SrPdSb [I41md], (100) surface, 9.0 Å film by SevenNet-l3i5 (machine-learned potential) => γ_surf 0.57 J m⁻²